DFT results

crystal  system  functional  remark  lower limit of the common logarithm of the Ru(0001)-to-SiOCH uptake-rate ratio at 150 °C  upper limit of log10 of the uptake rate on Ru(0001) over that on SiOCH at 150 °C
bare Ru(0001) versus methylated amorphous SiO2 (a model of SiOCH), with 2.8 Si-CH3 and 1.4 OH per nm²  initial uptake of bis(ethylcyclopentadienyl)ruthenium after the inhibitor butylamine (100 Pa; a layer with a one-molecule gap in each cell wherever it stays), precursor at 10 Pa  transition-state theory on r2SCAN+rVV10 (no better than guessing on published processes)  this method missed its lab check on sticking probabilities; first steps on ideal surfaces, not a film's selectivity; one patch of a glass that a learned potential made; the limits are for a further step that takes 1 s or no time; the slab may have a lower form; this approach missed its lab check on selectivity; uptake on Ru(0001) may be too high; uptake on SiOCH may be too high  18.8  22.8